Calculated properties

According to GGA-PBEsol, an isolated manganese adatom on the (111) surface of platinum subjected to 1.5% tensile biaxial strain (remark: the same calculation in r2SCAN+rVV10 missed its lab check on metal adatoms) has an adsorption energy relative to the free atom (negative = bound) of -4.427 eV.